Relaxed structures from a DFT study of the Ti adatom on Si-terminated C54 TiSi2(011)

They can include metastable forms and reference structures, such as a clean host or a free molecule. Learned potentials proposed many of the starting structures, and made any amorphous part.

A slab (Si84Ti37), relaxed in r2SCAN with the first 48 atoms held:
121
Lattice="14.3359 0 0 4.7786 11.8455 0 0 0 24" pbc="T T F"
Si 4.779 0.721 6.5
Si 9.557 0.721 6.5
Si 14.336 0.721 6.5
Si 5.973 3.682 6.5
Si 10.752 3.682 6.5
Si 15.531 3.682 6.5
Si 4.779 6.643 6.5
Si 9.557 6.643 6.5
Si 14.336 6.643 6.5
Si 5.973 9.605 6.5
Si 10.752 9.605 6.5
Si 15.531 9.605 6.5
Ti 3.584 2.753 7.462
Ti 8.363 2.753 7.462
Ti 13.141 2.753 7.462
Ti 2.389 5.715 7.462
Ti 7.168 5.715 7.462
Ti 11.947 5.715 7.462
Ti 3.584 8.676 7.462
Ti 8.363 8.676 7.462
Ti 13.141 8.676 7.462
Ti 7.168 11.637 7.462
Ti 11.947 11.637 7.462
Ti 16.725 11.637 7.462
Si 1.195 1.825 8.424
Si 5.973 1.825 8.424
Si 10.752 1.825 8.424
Si 4.779 4.786 8.424
Si 9.557 4.786 8.424
Si 14.336 4.786 8.424
Si 5.973 7.748 8.424
Si 10.752 7.748 8.424
Si 15.531 7.748 8.424
Si 4.779 10.709 8.424
Si 9.557 10.709 8.424
Si 14.336 10.709 8.424
Si 3.584 0.825 9.46
Si 8.363 0.825 9.46
Si 13.141 0.825 9.46
Si 2.389 3.786 9.46
Si 7.168 3.786 9.46
Si 11.947 3.786 9.46
Si 3.584 6.747 9.46
Si 8.363 6.747 9.46
Si 13.141 6.747 9.46
Si 7.168 9.709 9.46
Si 11.947 9.709 9.46
Si 16.725 9.709 9.46
Ti 9.563 2.848 10.445
Ti 14.327 2.859 10.413
Ti 5.967 5.807 10.435
Ti 10.755 5.809 10.426
Ti 15.533 5.827 10.423
Ti 4.789 8.778 10.449
Ti 9.566 8.771 10.447
Ti 5.974 11.728 10.41
Ti 10.753 11.733 10.445
Ti 15.522 11.731 10.441
Ti 4.774 2.852 10.466
Ti 14.333 8.79 10.454
Si 2.36 1.907 11.376
Si 7.173 1.911 11.418
Si 11.954 1.896 11.386
Si 3.583 4.904 11.381
Si 8.362 4.868 11.389
Si 13.139 4.893 11.372
Si 7.17 7.801 11.384
Si 11.959 7.819 11.392
Si 16.735 7.839 11.399
Si 8.341 10.775 11.422
Si 13.116 10.835 11.436
Si 17.912 10.789 11.386
Si 4.687 0.946 12.297
Si 14.302 0.876 12.376
Si 15.522 3.954 12.402
Si 9.592 0.922 12.47
Si 5.969 3.817 12.524
Si 10.786 3.87 12.472
Si 4.807 6.844 12.477
Si 9.592 6.811 12.451
Si 14.363 6.853 12.462
Si 6.007 9.8 12.508
Si 10.783 9.803 12.487
Si 15.532 9.807 12.493
Ti 3.531 3.009 13.344
Ti 8.42 2.983 13.341
Ti 13.196 2.993 13.315
Ti 8.376 8.839 13.315
Ti 3.611 8.938 13.342
Ti 13.15 8.921 13.347
Ti 2.431 0.001 13.441
Ti 2.39 5.923 13.396
Ti 7.168 5.852 13.402
Ti 11.98 5.873 13.403
Ti 16.754 11.811 13.419
Ti 7.093 0.082 13.497
Si 1.214 2.142 13.968
Si 10.921 2.113 14.255
Si 6.106 8.01 14.277
Si 10.888 7.973 14.256
Si 15.654 8.047 14.263
Si 9.527 5.041 14.393
Si 14.329 5.048 14.384
Si 4.707 5.09 14.359
Si 9.59 10.626 14.434
Si 4.79 11.016 14.425
Si 14.218 10.991 14.419
Si 4.567 1.022 14.745
Si 6.457 2.478 14.767
Si 12.992 1.248 15.333
Si 8.19 7.122 15.283
Si 3.39 7.217 15.322
Si 13.014 7.179 15.295
Si 8.42 1.232 15.399
Si 14.461 3.002 15.85
Si 9.692 3.112 15.949
Si 4.52 3.222 15.898
Si 4.749 9.004 15.901
Si 14.303 9.008 15.913
Ti 2.482 1.747 15.969
Si 9.597 8.815 16.021

A slab (Si84Ti37), relaxed in r2SCAN with the first 48 atoms held:
121
Lattice="14.3359 0 0 4.7786 11.8455 0 0 0 24" pbc="T T F"
Si 4.779 0.721 6.5
Si 9.557 0.721 6.5
Si 14.336 0.721 6.5
Si 5.973 3.682 6.5
Si 10.752 3.682 6.5
Si 15.531 3.682 6.5
Si 4.779 6.643 6.5
Si 9.557 6.643 6.5
Si 14.336 6.643 6.5
Si 5.973 9.605 6.5
Si 10.752 9.605 6.5
Si 15.531 9.605 6.5
Ti 3.584 2.753 7.462
Ti 8.363 2.753 7.462
Ti 13.141 2.753 7.462
Ti 2.389 5.715 7.462
Ti 7.168 5.715 7.462
Ti 11.947 5.715 7.462
Ti 3.584 8.676 7.462
Ti 8.363 8.676 7.462
Ti 13.141 8.676 7.462
Ti 7.168 11.637 7.462
Ti 11.947 11.637 7.462
Ti 16.725 11.637 7.462
Si 1.195 1.825 8.424
Si 5.973 1.825 8.424
Si 10.752 1.825 8.424
Si 4.779 4.786 8.424
Si 9.557 4.786 8.424
Si 14.336 4.786 8.424
Si 5.973 7.748 8.424
Si 10.752 7.748 8.424
Si 15.531 7.748 8.424
Si 4.779 10.709 8.424
Si 9.557 10.709 8.424
Si 14.336 10.709 8.424
Si 3.584 0.825 9.46
Si 8.363 0.825 9.46
Si 13.141 0.825 9.46
Si 2.389 3.786 9.46
Si 7.168 3.786 9.46
Si 11.947 3.786 9.46
Si 3.584 6.747 9.46
Si 8.363 6.747 9.46
Si 13.141 6.747 9.46
Si 7.168 9.709 9.46
Si 11.947 9.709 9.46
Si 16.725 9.709 9.46
Ti 14.316 2.839 10.428
Ti 9.55 2.871 10.422
Ti 10.748 5.815 10.444
Ti 15.521 5.81 10.447
Ti 4.781 8.767 10.422
Ti 9.562 8.773 10.448
Ti 5.985 11.727 10.406
Ti 10.75 11.743 10.438
Ti 15.534 11.727 10.409
Ti 4.787 2.866 10.455
Ti 5.959 5.819 10.452
Ti 14.342 8.767 10.451
Si 2.394 1.882 11.41
Si 7.174 1.924 11.387
Si 11.934 1.913 11.374
Si 3.59 4.91 11.394
Si 8.339 4.895 11.419
Si 13.127 4.873 11.405
Si 7.164 7.831 11.407
Si 11.949 7.829 11.402
Si 16.755 7.816 11.436
Si 8.366 10.822 11.397
Si 13.131 10.791 11.384
Si 17.933 10.771 11.409
Si 14.306 0.891 12.295
Si 9.522 0.899 12.371
Si 15.515 3.796 12.364
Si 6.047 9.818 12.369
Si 4.803 0.941 12.475
Si 6.015 3.89 12.538
Si 10.751 3.92 12.456
Si 9.576 6.838 12.495
Si 14.361 6.829 12.499
Si 4.796 6.861 12.518
Si 10.744 9.82 12.491
Si 15.545 9.781 12.469
Ti 3.606 3.027 13.312
Ti 8.382 8.928 13.325
Ti 13.154 8.931 13.338
Ti 2.396 0.052 13.42
Ti 13.159 2.881 13.391
Ti 8.401 2.975 13.356
Ti 11.939 5.922 13.435
Ti 17.955 8.997 13.422
Ti 11.953 11.831 13.399
Ti 16.695 11.822 13.353
Ti 2.34 5.794 13.464
Ti 7.182 5.964 13.472
Si 10.781 2.094 14.017
Si 6.033 8.22 14.25
Si 6.102 2.092 14.302
Si 14.187 5.091 14.317
Si 15.667 7.986 14.294
Si 10.846 8.078 14.252
Si 9.559 5 14.404
Si 9.457 11.008 14.359
Si 14.284 10.998 14.382
Si 4.748 5.039 14.46
Si 14.409 0.736 14.676
Si 1.603 3.475 14.769
Si 8.27 1.201 15.308
Si 3.239 1.465 15.289
Si 3.425 7.051 15.304
Si 8.065 7.341 15.378
Si 12.879 7.297 15.353
Si 17.763 10.755 15.426
Ti 12.13 1.261 15.895
Si 9.737 2.918 15.929
Si 14.032 2.869 15.908
Si 14.315 9.029 15.895
Si 9.508 9.087 15.893
Si 4.814 3.072 15.959
Si 4.673 8.835 16.093

A slab (Si84Ti37), relaxed in r2SCAN with the first 48 atoms held:
121
Lattice="14.3359 0 0 4.7786 11.8455 0 0 0 24" pbc="T T F"
Si 4.779 0.721 6.5
Si 9.557 0.721 6.5
Si 14.336 0.721 6.5
Si 5.973 3.682 6.5
Si 10.752 3.682 6.5
Si 15.531 3.682 6.5
Si 4.779 6.643 6.5
Si 9.557 6.643 6.5
Si 14.336 6.643 6.5
Si 5.973 9.605 6.5
Si 10.752 9.605 6.5
Si 15.531 9.605 6.5
Ti 3.584 2.753 7.462
Ti 8.363 2.753 7.462
Ti 13.141 2.753 7.462
Ti 2.389 5.715 7.462
Ti 7.168 5.715 7.462
Ti 11.947 5.715 7.462
Ti 3.584 8.676 7.462
Ti 8.363 8.676 7.462
Ti 13.141 8.676 7.462
Ti 7.168 11.637 7.462
Ti 11.947 11.637 7.462
Ti 16.725 11.637 7.462
Si 1.195 1.825 8.424
Si 5.973 1.825 8.424
Si 10.752 1.825 8.424
Si 4.779 4.786 8.424
Si 9.557 4.786 8.424
Si 14.336 4.786 8.424
Si 5.973 7.748 8.424
Si 10.752 7.748 8.424
Si 15.531 7.748 8.424
Si 4.779 10.709 8.424
Si 9.557 10.709 8.424
Si 14.336 10.709 8.424
Si 3.584 0.825 9.46
Si 8.363 0.825 9.46
Si 13.141 0.825 9.46
Si 2.389 3.786 9.46
Si 7.168 3.786 9.46
Si 11.947 3.786 9.46
Si 3.584 6.747 9.46
Si 8.363 6.747 9.46
Si 13.141 6.747 9.46
Si 7.168 9.709 9.46
Si 11.947 9.709 9.46
Si 16.725 9.709 9.46
Ti 4.785 2.848 10.449
Ti 9.552 2.859 10.423
Ti 14.318 2.856 10.436
Ti 5.973 5.813 10.43
Ti 10.754 5.831 10.419
Ti 5.972 11.724 10.442
Ti 10.747 11.729 10.435
Ti 15.528 11.728 10.415
Ti 15.522 5.789 10.462
Ti 4.787 8.78 10.463
Ti 9.561 8.781 10.455
Ti 14.352 8.771 10.458
Si 2.386 1.895 11.381
Si 7.17 1.9 11.386
Si 11.922 1.92 11.364
Si 3.591 4.899 11.361
Si 8.355 4.896 11.368
Si 13.141 4.905 11.398
Si 7.183 7.825 11.395
Si 11.963 7.821 11.412
Si 16.727 7.794 11.405
Si 8.346 10.824 11.415
Si 13.119 10.768 11.386
Si 17.889 10.8 11.44
Si 14.269 0.979 12.291
Si 9.483 0.852 12.369
Si 10.742 4.015 12.387
Si 4.807 0.904 12.461
Si 15.522 3.765 12.47
Si 6.016 3.863 12.486
Si 4.821 6.823 12.456
Si 9.589 6.837 12.474
Si 14.378 6.802 12.535
Si 5.998 9.815 12.514
Si 10.766 9.793 12.482
Si 15.569 9.817 12.525
Ti 3.663 2.996 13.259
Ti 8.397 2.992 13.312
Ti 3.6 8.862 13.326
Ti 13.174 8.922 13.341
Ti 2.327 0.087 13.424
Ti 13.096 2.984 13.363
Ti 2.381 5.819 13.425
Ti 7.216 5.877 13.403
Ti 8.379 8.921 13.35
Ti 11.948 11.811 13.412
Ti 11.997 0.021 13.532
Ti 11.988 5.899 13.466
Si 10.721 2.191 13.854
Si 6.096 2.142 14.309
Si 6.125 7.971 14.262
Si 10.871 8.047 14.258
Si 15.675 8.018 14.277
Si 9.538 5.044 14.432
Si 14.325 5.016 14.408
Si 4.736 5.055 14.381
Si 9.444 11.002 14.434
Si 14.293 10.996 14.401
Si 4.766 10.688 14.458
Si 14.403 1.107 14.688
Ti 1.688 3.029 14.969
Si 3.595 1.24 15.243
Si 8.176 1.255 15.326
Si 3.417 7.129 15.289
Si 8.238 7.177 15.308
Si 12.93 7.285 15.358
Si 11.9 1.764 15.779
Si 9.654 3.009 15.859
Si 4.689 3.166 15.938
Si 9.527 9.012 15.92
Si 14.337 9.04 15.901
Si 13.778 3.119 15.988
Si 4.831 8.832 16.01

A slab (Si84Ti37), relaxed in r2SCAN with the first 48 atoms held:
121
Lattice="14.3359 0 0 4.7786 11.8455 0 0 0 24" pbc="T T F"
Si 4.779 0.721 6.5
Si 9.557 0.721 6.5
Si 14.336 0.721 6.5
Si 5.973 3.682 6.5
Si 10.752 3.682 6.5
Si 15.531 3.682 6.5
Si 4.779 6.643 6.5
Si 9.557 6.643 6.5
Si 14.336 6.643 6.5
Si 5.973 9.605 6.5
Si 10.752 9.605 6.5
Si 15.531 9.605 6.5
Ti 3.584 2.753 7.462
Ti 8.363 2.753 7.462
Ti 13.141 2.753 7.462
Ti 2.389 5.715 7.462
Ti 7.168 5.715 7.462
Ti 11.947 5.715 7.462
Ti 3.584 8.676 7.462
Ti 8.363 8.676 7.462
Ti 13.141 8.676 7.462
Ti 7.168 11.637 7.462
Ti 11.947 11.637 7.462
Ti 16.725 11.637 7.462
Si 1.195 1.825 8.424
Si 5.973 1.825 8.424
Si 10.752 1.825 8.424
Si 4.779 4.786 8.424
Si 9.557 4.786 8.424
Si 14.336 4.786 8.424
Si 5.973 7.748 8.424
Si 10.752 7.748 8.424
Si 15.531 7.748 8.424
Si 4.779 10.709 8.424
Si 9.557 10.709 8.424
Si 14.336 10.709 8.424
Si 3.584 0.825 9.46
Si 8.363 0.825 9.46
Si 13.141 0.825 9.46
Si 2.389 3.786 9.46
Si 7.168 3.786 9.46
Si 11.947 3.786 9.46
Si 3.584 6.747 9.46
Si 8.363 6.747 9.46
Si 13.141 6.747 9.46
Si 7.168 9.709 9.46
Si 11.947 9.709 9.46
Si 16.725 9.709 9.46
Ti 4.782 2.845 10.439
Ti 9.554 2.859 10.42
Ti 14.326 2.857 10.425
Ti 5.972 5.806 10.438
Ti 10.75 5.806 10.413
Ti 9.549 8.789 10.433
Ti 5.986 11.728 10.427
Ti 15.536 11.746 10.415
Ti 10.746 11.752 10.43
Ti 15.514 5.817 10.454
Ti 4.79 8.775 10.461
Ti 14.338 8.753 10.487
Si 7.177 1.911 11.387
Si 11.951 1.901 11.382
Si 8.333 4.849 11.369
Si 3.593 4.857 11.418
Si 13.108 4.898 11.414
Si 7.18 7.828 11.396
Si 11.961 7.808 11.402
Si 16.717 7.824 11.4
Si 8.327 10.84 11.425
Si 13.152 10.825 11.378
Si 17.93 10.807 11.417
Si 2.388 1.906 11.464
Si 14.331 0.976 12.3
Si 15.567 3.88 12.319
Si 9.575 0.953 12.412
Si 9.48 6.768 12.369
Si 10.761 9.927 12.364
Si 4.791 0.919 12.477
Si 5.955 3.874 12.478
Si 10.754 3.883 12.455
Si 4.826 6.823 12.469
Si 6.021 9.822 12.513
Si 15.544 9.874 12.462
Si 14.319 6.739 12.57
Ti 8.404 3.007 13.324
Ti 13.108 2.991 13.336
Ti 3.605 8.863 13.322
Ti 12.006 0.013 13.428
Ti 2.416 5.917 13.409
Ti 7.184 5.866 13.398
Ti 8.42 8.926 13.352
Ti 13.15 8.929 13.357
Ti 11.981 11.831 13.407
Ti 2.366 0.084 13.478
Ti 3.567 2.943 13.472
Ti 11.941 5.905 13.502
Si 10.751 8.094 13.826
Si 6.138 2.13 14.203
Si 15.687 8.223 14.186
Si 10.814 2.079 14.254
Si 6.175 7.983 14.313
Si 4.734 5.034 14.382
Si 9.514 5.054 14.435
Si 4.764 10.698 14.435
Si 14.354 11.056 14.417
Si 9.54 10.996 14.503
Si 14.228 1.092 14.701
Si 15.347 4.105 14.659
Si 8.158 1.291 15.324
Ti 14.324 6.446 15.255
Si 8.323 7.119 15.302
Si 13.079 4.332 15.419
Si 3.252 7.225 15.359
Si 3.841 1.15 15.573
Si 1.78 2.047 15.555
Si 12.144 7.819 15.621
Si 9.507 3.067 15.912
Si 9.785 8.886 15.913
Si 14.16 9.103 15.851
Si 5.034 3.133 15.967
Si 4.801 8.858 15.99

A slab (Si84Ti37), relaxed in r2SCAN with the first 48 atoms held:
121
Lattice="14.3359 0 0 4.7786 11.8455 0 0 0 24" pbc="T T F"
Si 4.779 0.721 6.5
Si 9.557 0.721 6.5
Si 14.336 0.721 6.5
Si 5.973 3.682 6.5
Si 10.752 3.682 6.5
Si 15.531 3.682 6.5
Si 4.779 6.643 6.5
Si 9.557 6.643 6.5
Si 14.336 6.643 6.5
Si 5.973 9.605 6.5
Si 10.752 9.605 6.5
Si 15.531 9.605 6.5
Ti 3.584 2.753 7.462
Ti 8.363 2.753 7.462
Ti 13.141 2.753 7.462
Ti 2.389 5.715 7.462
Ti 7.168 5.715 7.462
Ti 11.947 5.715 7.462
Ti 3.584 8.676 7.462
Ti 8.363 8.676 7.462
Ti 13.141 8.676 7.462
Ti 7.168 11.637 7.462
Ti 11.947 11.637 7.462
Ti 16.725 11.637 7.462
Si 1.195 1.825 8.424
Si 5.973 1.825 8.424
Si 10.752 1.825 8.424
Si 4.779 4.786 8.424
Si 9.557 4.786 8.424
Si 14.336 4.786 8.424
Si 5.973 7.748 8.424
Si 10.752 7.748 8.424
Si 15.531 7.748 8.424
Si 4.779 10.709 8.424
Si 9.557 10.709 8.424
Si 14.336 10.709 8.424
Si 3.584 0.825 9.46
Si 8.363 0.825 9.46
Si 13.141 0.825 9.46
Si 2.389 3.786 9.46
Si 7.168 3.786 9.46
Si 11.947 3.786 9.46
Si 3.584 6.747 9.46
Si 8.363 6.747 9.46
Si 13.141 6.747 9.46
Si 7.168 9.709 9.46
Si 11.947 9.709 9.46
Si 16.725 9.709 9.46
Ti 4.786 2.836 10.427
Ti 9.553 2.861 10.425
Ti 14.328 2.859 10.434
Ti 5.978 5.808 10.421
Ti 10.755 5.809 10.433
Ti 15.521 5.806 10.442
Ti 14.339 8.793 10.444
Ti 5.977 11.729 10.442
Ti 10.743 11.73 10.434
Ti 15.529 11.738 10.427
Ti 4.783 8.78 10.458
Ti 9.556 8.789 10.455
Si 2.38 1.902 11.439
Si 7.167 1.9 11.385
Si 11.934 1.909 11.384
Si 3.6 4.835 11.371
Si 8.37 4.888 11.37
Si 13.124 4.884 11.396
Si 7.173 7.819 11.386
Si 11.954 7.82 11.404
Si 16.714 7.852 11.36
Si 8.333 10.824 11.438
Si 13.137 10.825 11.394
Si 17.907 10.792 11.433
Si 14.281 0.987 12.295
Si 4.808 0.911 12.447
Si 9.552 0.94 12.41
Si 15.548 3.85 12.433
Si 4.796 6.816 12.425
Si 5.971 3.851 12.469
Si 10.744 3.877 12.496
Si 9.585 6.823 12.456
Si 14.32 6.827 12.482
Si 5.983 9.81 12.529
Si 10.772 9.801 12.479
Si 15.544 9.836 12.502
Ti 8.379 2.997 13.312
Ti 16.699 5.933 13.266
Ti 8.367 8.875 13.338
Ti 13.151 8.95 13.34
Ti 11.981 0.011 13.426
Ti 3.637 2.937 13.371
Ti 13.09 2.992 13.365
Ti 7.171 5.868 13.375
Ti 3.566 8.813 13.378
Ti 11.947 11.841 13.426
Ti 2.328 0.081 13.488
Ti 11.972 5.876 13.456
Si 10.774 2.065 14.235
Si 10.866 8.007 14.237
Si 15.575 8.07 14.204
Si 6.075 2.211 14.283
Si 14.417 4.986 14.327
Si 4.708 5.129 14.301
Si 6.105 7.963 14.262
Si 9.489 5.037 14.41
Si 9.481 10.884 14.391
Si 14.298 11.056 14.409
Si 4.73 10.697 14.477
Si 14.204 1.123 14.691
Si 1.988 2.135 15.077
Si 8.11 1.327 15.341
Si 8.227 7.126 15.282
Si 12.948 7.249 15.33
Si 3.181 7.092 15.452
Si 3.856 0.887 15.553
Ti 2.545 4.551 15.608
Si 9.514 3.084 15.905
Si 9.535 8.934 15.919
Si 14.289 9.052 15.903
Si 4.684 3.045 15.995
Si 14.369 3.23 15.994
Si 4.756 8.8 15.97

A slab (Si84Ti37), relaxed in r2SCAN with the first 48 atoms held:
121
Lattice="14.3359 0 0 4.7786 11.8455 0 0 0 24" pbc="T T F"
Si 4.779 0.721 6.5
Si 9.557 0.721 6.5
Si 14.336 0.721 6.5
Si 5.973 3.682 6.5
Si 10.752 3.682 6.5
Si 15.531 3.682 6.5
Si 4.779 6.643 6.5
Si 9.557 6.643 6.5
Si 14.336 6.643 6.5
Si 5.973 9.605 6.5
Si 10.752 9.605 6.5
Si 15.531 9.605 6.5
Ti 3.584 2.753 7.462
Ti 8.363 2.753 7.462
Ti 13.141 2.753 7.462
Ti 2.389 5.715 7.462
Ti 7.168 5.715 7.462
Ti 11.947 5.715 7.462
Ti 3.584 8.676 7.462
Ti 8.363 8.676 7.462
Ti 13.141 8.676 7.462
Ti 7.168 11.637 7.462
Ti 11.947 11.637 7.462
Ti 16.725 11.637 7.462
Si 1.195 1.825 8.424
Si 5.973 1.825 8.424
Si 10.752 1.825 8.424
Si 4.779 4.786 8.424
Si 9.557 4.786 8.424
Si 14.336 4.786 8.424
Si 5.973 7.748 8.424
Si 10.752 7.748 8.424
Si 15.531 7.748 8.424
Si 4.779 10.709 8.424
Si 9.557 10.709 8.424
Si 14.336 10.709 8.424
Si 3.584 0.825 9.46
Si 8.363 0.825 9.46
Si 13.141 0.825 9.46
Si 2.389 3.786 9.46
Si 7.168 3.786 9.46
Si 11.947 3.786 9.46
Si 3.584 6.747 9.46
Si 8.363 6.747 9.46
Si 13.141 6.747 9.46
Si 7.168 9.709 9.46
Si 11.947 9.709 9.46
Si 16.725 9.709 9.46
Ti 14.314 2.835 10.424
Ti 9.556 2.853 10.416
Ti 5.97 5.812 10.442
Ti 10.758 5.821 10.405
Ti 9.557 8.791 10.432
Ti 5.979 11.713 10.431
Ti 15.531 11.727 10.434
Ti 10.747 11.758 10.438
Ti 4.794 2.846 10.464
Ti 15.514 5.82 10.456
Ti 4.789 8.778 10.467
Ti 14.336 8.787 10.452
Si 13.126 4.931 11.341
Si 2.408 1.858 11.432
Si 7.193 1.916 11.412
Si 11.932 1.891 11.368
Si 8.328 4.838 11.38
Si 3.61 4.912 11.383
Si 7.175 7.829 11.388
Si 11.961 7.846 11.376
Si 16.724 7.81 11.41
Si 8.34 10.829 11.434
Si 13.136 10.82 11.4
Si 17.907 10.783 11.42
Si 14.325 0.916 12.332
Si 15.626 3.833 12.253
Si 9.582 0.918 12.443
Si 10.76 3.93 12.384
Si 9.477 6.765 12.365
Si 10.729 9.926 12.43
Si 4.813 0.939 12.503
Si 5.993 3.853 12.523
Si 4.833 6.826 12.511
Si 6.005 9.826 12.547
Si 15.53 9.782 12.535
Si 14.322 6.776 12.556
Ti 13.245 3.022 13.221
Ti 3.594 3.017 13.326
Ti 8.408 8.906 13.338
Ti 17.907 8.869 13.342
Ti 7.214 0.008 13.427
Ti 8.444 3.01 13.357
Ti 2.367 5.84 13.442
Ti 7.194 5.861 13.428
Ti 13.128 8.918 13.379
Ti 16.771 11.831 13.426
Ti 2.394 0.078 13.507
Ti 11.947 5.872 13.451
Si 10.745 8.049 13.862
Si 10.938 2.18 14.104
Si 6.184 7.995 14.327
Si 15.596 8.013 14.33
Si 6.127 2.112 14.366
Si 9.55 5.087 14.417
Si 4.696 10.773 14.426
Si 9.554 10.955 14.366
Si 14.336 11.022 14.444
Si 4.72 5.042 14.463
Si 15.631 3.538 14.619
Si 14.199 5.307 14.637
Si 14.446 1.208 14.763
Si 8.368 1.262 15.306
Si 8.37 7.124 15.298
Si 3.389 7.167 15.31
Si 2.722 1.828 15.434
Ti 12.765 3.113 15.706
Si 12.159 7.864 15.726
Si 4.694 3.106 15.903
Si 9.736 3.088 15.909
Si 9.776 8.903 15.928
Si 14.207 9.099 15.903
Si 4.8 8.889 15.978
Si 12.41 5.572 16.12

A slab (Si84Ti37), relaxed in r2SCAN with the first 48 atoms held:
121
Lattice="14.3359 0 0 4.7786 11.8455 0 0 0 24" pbc="T T F"
Si 4.779 0.721 6.5
Si 9.557 0.721 6.5
Si 14.336 0.721 6.5
Si 5.973 3.682 6.5
Si 10.752 3.682 6.5
Si 15.531 3.682 6.5
Si 4.779 6.643 6.5
Si 9.557 6.643 6.5
Si 14.336 6.643 6.5
Si 5.973 9.605 6.5
Si 10.752 9.605 6.5
Si 15.531 9.605 6.5
Ti 3.584 2.753 7.462
Ti 8.363 2.753 7.462
Ti 13.141 2.753 7.462
Ti 2.389 5.715 7.462
Ti 7.168 5.715 7.462
Ti 11.947 5.715 7.462
Ti 3.584 8.676 7.462
Ti 8.363 8.676 7.462
Ti 13.141 8.676 7.462
Ti 7.168 11.637 7.462
Ti 11.947 11.637 7.462
Ti 16.725 11.637 7.462
Si 1.195 1.825 8.424
Si 5.973 1.825 8.424
Si 10.752 1.825 8.424
Si 4.779 4.786 8.424
Si 9.557 4.786 8.424
Si 14.336 4.786 8.424
Si 5.973 7.748 8.424
Si 10.752 7.748 8.424
Si 15.531 7.748 8.424
Si 4.779 10.709 8.424
Si 9.557 10.709 8.424
Si 14.336 10.709 8.424
Si 3.584 0.825 9.46
Si 8.363 0.825 9.46
Si 13.141 0.825 9.46
Si 2.389 3.786 9.46
Si 7.168 3.786 9.46
Si 11.947 3.786 9.46
Si 3.584 6.747 9.46
Si 8.363 6.747 9.46
Si 13.141 6.747 9.46
Si 7.168 9.709 9.46
Si 11.947 9.709 9.46
Si 16.725 9.709 9.46
Ti 4.79 2.85 10.446
Ti 9.556 2.855 10.431
Ti 14.328 2.853 10.441
Ti 5.976 5.814 10.432
Ti 10.755 5.817 10.418
Ti 9.55 8.79 10.425
Ti 5.972 11.721 10.429
Ti 10.746 11.747 10.426
Ti 15.528 11.726 10.424
Ti 15.512 5.79 10.48
Ti 4.787 8.777 10.465
Ti 14.343 8.78 10.454
Si 2.396 1.886 11.383
Si 7.174 1.912 11.396
Si 11.928 1.901 11.37
Si 3.593 4.897 11.368
Si 8.338 4.862 11.373
Si 13.132 4.878 11.419
Si 7.184 7.83 11.397
Si 11.956 7.83 11.404
Si 16.715 7.806 11.403
Si 8.337 10.834 11.406
Si 13.133 10.796 11.391
Si 17.907 10.794 11.432
Si 14.309 0.96 12.3
Si 9.504 0.889 12.389
Si 10.764 3.935 12.423
Si 9.504 6.786 12.403
Si 10.748 9.911 12.374
Si 4.806 0.911 12.465
Si 15.536 3.741 12.495
Si 6.002 3.866 12.487
Si 4.83 6.834 12.468
Si 5.995 9.812 12.523
Si 15.54 9.795 12.539
Si 14.355 6.75 12.611
Ti 13.099 2.947 13.349
Ti 3.637 2.992 13.279
Ti 8.415 3.007 13.33
Ti 8.404 8.943 13.345
Ti 17.909 8.861 13.336
Ti 2.332 0.069 13.438
Ti 2.404 5.848 13.415
Ti 7.208 5.874 13.415
Ti 13.143 8.904 13.376
Ti 11.952 11.833 13.408
Ti 11.984 0 13.467
Ti 11.963 5.92 13.478
Si 10.768 8.112 13.904
Si 10.743 2.128 14.052
Si 6.101 2.157 14.308
Si 6.183 7.982 14.318
Si 15.601 8.047 14.311
Si 14.42 4.988 14.388
Si 4.736 5.063 14.37
Si 9.566 5.064 14.427
Si 4.713 10.711 14.448
Si 14.302 11.032 14.41
Si 9.472 11.036 14.477
Si 14.315 1.115 14.697
Ti 1.599 3.011 15.007
Si 3.51 1.263 15.304
Si 8.187 1.257 15.313
Si 8.369 7.146 15.294
Si 3.342 7.167 15.317
Si 12.413 4.458 15.498
Si 12.162 7.805 15.721
Si 9.544 3.054 15.926
Si 4.675 3.17 15.921
Si 9.775 8.953 15.907
Si 14.15 9.109 15.864
Si 4.801 8.849 15.99
Si 12 2.205 16.101
